Simulation summary

ordered Sr₀.₅Ca₀.₅RuSi₀.₂₅Ge₀.₇₅ (I4mm) by PET-OMAD-S (machine-learned potential) -> shear sound speed (polycrystalline) 2.493 km/s, elastic Debye temperature θD 297.1 K
BaSr₅SO₃Te₂ (Cm) by DFT-PBEsol -> shear sound speed (polycrystalline) 2.201 km/s, elastic Debye temperature θD 248.8 K